{"formula": "orthorhombic Cr5 Ti3", "sg": "Cmmm", "xc": "DFT-r2SCAN", "density of states within about 0.2 eV of the Fermi level [states/eV per atom]": 1.461}
{"formula": "cubic Br6 K2 U1", "sg": "Fm-3m", "xc": "DFT-PBEsol", "remark": "doubtful", "density of states within about 0.2 eV of the Fermi level [states/eV per atom]": 1.112, "spin polarisation near the Fermi level [%]": 100}
{"formula": "monoclinic B1 C1 Sc6 Si2", "sg": "C2/m", "xc": "DFT-PBEsol", "density of states within about 0.2 eV of the Fermi level [states/eV per atom]": 0.887}
{"formula": "Ta2Se3", "sg": "P21/m", "case": "+1.5% uniaxial strain along [100]", "xc": "DFT-HSE06", "density of states within about 0.2 eV of the Fermi level [states/eV per atom]": 0.286}
{"formula": "1T-silicon ditelluride", "case": "uniaxial strain ∥ [1-100]: +2.4%", "xc": "DFT (LDA)", "density of states within about 0.2 eV of the Fermi level [states/eV per atom]": 0.474, "mean Fermi velocity [10⁵ m/s]": 5.417, "energy relative to the unstrained cell [meV/atom]": 2.770, "uniaxial stress, positive in tension [GPa]": 1.139}
{"formula": "D022 VPt3", "sg": "I4/mmm", "case": "+0.75% biaxial strain in the (100) plane", "expt.": "unstrained VPt3 (phase not stated): ordered moment = 1 μB (for V, 1.7 K, atomically ordered)", "xc": "DFT-r2SCAN", "density of states within about 0.2 eV of the Fermi level [states/eV per atom]": 0.762, "mean Fermi velocity [10⁵ m/s]": 4.010, "spin polarisation near the Fermi level [%]": 42.82, "largest spin moment on one atom [μB]": 1.310, "energy relative to the unstrained cell [meV/atom]": 1.669, "mean in-plane stress, positive in tension [GPa]": 2.462}
{"formula": "tetragonal Mg1 Rh2 Ta1", "sg": "P4/mmm", "xc": "optPBE-vdW", "density of states within about 0.2 eV of the Fermi level [states/eV per atom]": 0.888, "mean Fermi velocity [10⁵ m/s]": 3.200}
{"formula": "tetragonal Bi1 Mg1 Sc1", "sg": "P4/nmm", "xc": "DFT (LDA)", "density of states within about 0.2 eV of the Fermi level [states/eV per atom]": 0.878}
{"formula": "trigonal Cu1 Ge1 In2 O5", "sg": "P3m1", "xc": "rev-vdW-DF2", "density of states within about 0.2 eV of the Fermi level [states/eV per atom]": 0.432}
{"formula": "Sc6BC", "sg": "P2/m", "xc": "OFR2", "density of states within about 0.2 eV of the Fermi level [states/eV per atom]": 1.155}
{"formula": "hexagonal Ba1 Rh2 Sn1", "sg": "P63/mmc", "case": "-2% biaxial strain parallel to (10-10)", "xc": "DFT-PBEsol", "density of states within about 0.2 eV of the Fermi level [states/eV per atom]": 0.643, "energy relative to the unstrained cell [meV/atom]": 7.034, "mean in-plane stress, positive in tension [GPa]": -2.426}
{"formula": "trigonal Ni1 Pt5 Rh4", "sg": "P3m1", "case": "cell parameters taken from Rh4NiCu5", "xc": "DFT-r2SCAN", "density of states within about 0.2 eV of the Fermi level [states/eV per atom]": 1.356, "spin polarisation near the Fermi level [%]": -2.52, "largest spin moment on one atom [μB]": 0.954}
{"formula": "tetragonal Ba2 Fe1 Pb1 S6", "sg": "P4/mmm", "xc": "mBEEF", "density of states within about 0.2 eV of the Fermi level [states/eV per atom]": 0.501, "spin polarisation near the Fermi level [%]": -28.56, "largest spin moment on one atom [μB]": 3.050}
{"formula": "CrB-type scandium monosilicide", "case": "+3% biaxial strain parallel to (100)", "xc": "vdW-DF3-opt1", "density of states within about 0.2 eV of the Fermi level [states/eV per atom]": 0.612, "mean Fermi velocity [10⁵ m/s]": 3.802}
{"formula": "rhombohedral Co1 In2 Ni1 Sn2", "sg": "R3m", "xc": "r²SCAN-L", "density of states within about 0.2 eV of the Fermi level [states/eV per atom]": 0.575}
{"formula": "cubic Ca6 O1 Y2", "sg": "Fm-3m", "xc": "DFT-PBEsol", "density of states within about 0.2 eV of the Fermi level [states/eV per atom]": 1.657, "shear modulus (Hill average) [GPa]": 5.57, "Young's modulus (Hill average) [GPa]": 15.57, "elastic constant C11 [GPa]": 26.80, "elastic constant C12 [GPa]": 25.18, "elastic constant C44 [GPa]": 14.88}